Simulation summary

According to r2SCAN, cubic Co3IrP4Ti4 [P-43m] (same cell size and shape as Ti4Co3IrAs4) (remark: doubtful: two programs disagree under PBEsol) has an extinction coefficient at 589 nm of 0.744.
At the PBEsol level, cubic CuSn2 [Fm-3m] shows a longitudinal speed of sound in a polycrystal of 3.432 km/s, a transverse speed of sound in a polycrystal of 1.276 km/s and an elastic Debye temperature of 154.5 K.
At the r2SCAN level, tetragonal KLaNb2O6 [I-42m] shows a lattice constant a of 5.675 Å, a lattice constant c of 8.076 Å, a density of 5.872 g/cm³ and a mean distance to the nearest neighbour of 2.154 Å.
According to PBEsol, cubic Ca3Po4Sr [Pm-3m] has an onset of strong absorption (10 per μm) of 2.271 eV, a reflectance at 589 nm of 32.92 %, a refractive index at 589 nm of 3.671, an extinction coefficient at 589 nm of 0.268, a refractive index at 193 nm of 1.094 and an extinction coefficient at 193 nm of 2.164.